DFT results

AlH(CH3)2* on Al-terminated θ-CuAl2(001) with 9.6 Cl* per nm² already present, surface cell area 1.46 nm² | rev-vdW-DF2 (remark: the surface itself rearranges; the layer rearranges into a higher form than its reference, and a lower one may exist; the layer has a lower arrangement that the search missed; may include a further rebuilding of the surface) | Bader charge on the adsorbate (net): 0.07 e | ΔWF on adsorption: -0.25 eV | highest harmonic vibrational frequency of the adsorbate: 3050 cm-1
CF adsorbed on Ru(0001) precovered with 5.9 N per nm², 1.02 nm² cell | rev-vdW-DF2 | Bader charge on the adsorbate (net): -0.40 e | ΔWF on adsorption: 0.07 eV | highest harmonic vibrational frequency of the adsorbate: 1185 cm-1
adsorbed SiH4 on Mo(321) with preadsorbed (CH3)3CN at 3.0 per nm², surface cell area 1.67 nm² | rev-vdW-DF2 (remark: the layer rearranges into a higher form than its reference, and a lower one may exist; an adsorbed state may be short-lived; it may split as it lands; the layer has a lower arrangement that the search missed; the search may have missed a lower arrangement of the layer) | Bader charge on the adsorbate (net): -0.73 e | ΔWF on adsorption: 0.07 eV | highest harmonic vibrational frequency of the adsorbate: 2102 cm-1
CHC(CF3)O adsorbed on Ir(100) | rev-vdW-DF2 | Bader charge on the adsorbate (net): -0.71 e | Δφ on adsorption at 1.19 nm² per adsorbate: 0.03 eV | highest harmonic vibrational frequency of the adsorbate: 3042 cm-1
NiCl2 adsorbed on the Ni/Si-terminated (111) surface of NiSi precovered with Ni at 7.8 nm⁻², surface cell area 1.16 nm² | rev-vdW-DF2 (remark: it may split as it lands) | Bader charge on the adsorbate (net): -0.82 e | ΔWF on adsorption: 0.38 eV | highest harmonic vibrational frequency of the adsorbate: 254 cm-1
CH4 adsorbed on Si-terminated C54-TiSi2(111) precovered with 10.3 CH3 per nm², 1.36 nm² cell | rev-vdW-DF2 (remark: the surface itself rearranges; the layer rearranges into a lower form than its reference; the layer has a lower arrangement that the search missed; may include a further rebuilding of the surface) | Bader charge on the adsorbate (net): -0.01 e | ΔWF on adsorption: -0.02 eV | highest harmonic vibrational frequency of the adsorbate: 3059 cm-1
HCOOH* on Rh(111) at an EtCp precoverage of 1.9 nm⁻², surface cell area 1.57 nm² | rev-vdW-DF2 | Bader charge on the adsorbate (net): -0.11 e | ΔWF on adsorption: -0.14 eV | highest harmonic vibrational frequency of the adsorbate: 2950 cm-1